formula & space group & theory & remark & energy of mixing from GaAlO3 and InAlO3 in the Cm structure [meV/atom] \\
\hline
InGaAl2O6 & Cm & HSE06 & doubtful: it includes the strain energy of another functional's geometry & 58.96 \\